Calculated properties

formula, symmetry, system, functional, remark, result
Ga3Fe, P42/mnm, biaxially strained by -1% in the (001) plane, RPBE, -, calculated minimum direct band gap 0.639 eV
SnS2, Fd-3m, -1% uniaxial deformation along [110], DFT-PBEsol, -, volume 23.0 Å^3/atom
CrV2Mg2O8, Cmce, -, PBE+U, -, lattice parameter a 6.206 angstrom; b lattice parameter 11.65 angstrom; unit-cell edge length c 8.399 angstrom
TaNbN2, P-6m2, -, PET-OMat-S (machine-learned potential), -, volume 11.0 Å^3/atom
RhZr2, I4/mcm, biaxially strained by -2.25% in the (001) plane, DFT-r2SCAN, -, average DOS within approximately ±0.2 eV of the Fermi level 1.130 states/eV per atom; strain-induced change in total energy 15.48 meV atom⁻¹; half-trace of the in-plane stress tensor (compression negative) -5.845 GPa
CuY2S4, I4/mmm, -, SevenNet-0 (machine-learned potential), without LO-TO splitting, maximum zone-center phonon frequency (no LO-TO splitting) 443 1/cm
MgGaInO4, Imma, -, MACE-MPA-0+D3(BJ) (machine-learned potential), -, minimum optical phonon frequency ω_min at the Γ point (imaginary modes negative) 87.72 1/cm
In4Ag2LiNaS8, C2, biaxially strained by +3% in the (001) plane, DFT-PBEsol, -, lattice parameter a 8.561 angstrom; b lattice parameter 11.51 angstrom; unit-cell edge length c 8.076 angstrom; density ρ 4.013 g/cm^3; ⟨dNN⟩ 2.501 angstrom; distance from indium to the closest atom in its first coordination shell 2.468 angstrom